Computed values

Compound & System & Theory & Remark & Result \\
\hline
subsurface interstitial F under the Ni-terminated δ-Ni2Si(100) surface & axes b < a < c, the most weakly bound atom of an adsorbed layer of 5.7 F atoms/nm² (3 per cell), with the others left on the surface, most stable site 2.15 to 4.3 Å deep & rev-vdW-DF2 & metastable, as a structure with a displaced host atom lies over 1 eV lower & F height above the topmost atoms of the clean surface -3.99 Å; F–Si nearest-neighbour distance 1.77 Å; F–Ni nearest-neighbour distance 2.05 Å; shortest distance from this fluorine atom to another fluorine atom of the layer 6.40 Å; net charge on fluorine (Bader partitioning) -0.88 e \\
Ga-site Si near the a-SiO$_2$/a-InGaZnO$_4$ interface & 3.0 Å into the amorphous InGaZnO4 from interface 2, at a site bonded to 4 O, Fermi level at the VBM of amorphous InGaZnO4, against Si and α-Ga & r2SCAN & one site in one model; not checked against measurements & formation energy of the +1 charge state -4.38 eV \\
a shorted capacitor of polar (Pca21) ZrO2 (001) between Ti-ended TiN(111) electrodes & 8 cation planes thick, rock-salt TiN strained to fit the film, abrupt single-domain model, polarization counted from cubic fluorite, with 1/2 F added for each outermost cation at its top interface & RPBE on r2SCAN+rVV10 geometries & not checked against measurements & energy of the up-polarized state relative to the down-polarized state -0.22 J/m² \\
aqueous-phase scission of the silicon–oxygen bond in SiH$_2$(GeH$_3$)-OH (a molecular model for SiGe) by HF & plus 3 explicit H2O, etchant conc. 1 M, proceeding associatively & DLPNO-CCSD(T)/CBS//B3LYP-D4 plus ωB97M-V/SMD solvation & this method missed its lab check; no saddle was found, so a constrained structure stands in for it & ΔG(separated reactants → Si-O cleavage TS3) at 25 °C 15.2 kJ/mol \\
otherwise clean GaN(10$\bar{1}$0) surface & reaction CH3* + H* → CH4(g) (recombinative desorption) at two top atoms that face each other across a trough (Ga-CH3 and N-H), in-plane supercell area 1.32 nm² & transition-state theory on RPBE//r2SCAN+rVV10 & r2SCAN+rVV10 missed its lab check on barriers & log10 k (k in s⁻¹) at 700 °C 5.9; log10 k (k in s⁻¹) at 900 °C 7.1; log10 k (k in s⁻¹) at 1100 °C 8.0 \\
amorphous indium zinc oxide with an atomic In:Zn ratio of 1:3 & O atom (bonded to 3 In; to 3 In and 1 Zn without the defect; 3.10 Å from the defect) at interstitial H (charge +1; as a hydroxyl; nearest metals Zn at 2.3 Å, In at 2.5 Å, In at 2.5 Å, In at 2.7 Å and In at 2.8 Å) & LAK on r2SCAN geometries & such values missed their lab check; a learned potential made the glass & ¹⁷O QCC (C_Q) 4.46 MHz \\
amorphous In-Ga-Zn oxide (In:Ga:Zn = 2:1:1) & In atom (bonded to 4 O and 1 H; to 6 O without the defect; 1.94 Å from the defect) at an O vacancy with one H 2.2 Å away (charge -1; as H on metal; the missing O was bonded to 1 In and 2 Ga; the metals nearest to the vacant site are Ga at 1.0 Å, Ga at 1.8 Å, In at 2.7 Å, In at 3.0 Å and Zn at 3.4 Å) & r2SCAN & not checked against measurements; a learned potential made the glass; metals trap two of the electrons, and in HSE06 such forms are almost never as stable as charge +1; without the cell's charged background, about 0.2 eV higher per unit of positive charge; with the core hole its sign may differ & initial-state indium 1s core-electron binding energy minus its mean value in the film without defects 0.22 eV; initial-state In 1s core-level shift (CLS) from the same atom's binding energy in the pristine structure 0.13 eV \\
zinc-blende SiC & substitutional chlorine impurity at the carbon site, q = +3 & PBEsol (partly with r2SCAN force constants) + T-matrix & not checked against measurements; the defect's scattering is probably a little low; a charged defect's resonance can depend on the cell's size; from a small supercell, whose images affect the defect strongly & ν$_{res}$, lowest resonant scattering frequency of phonons, sharp or broad, from phase shifts 6.5 THz \\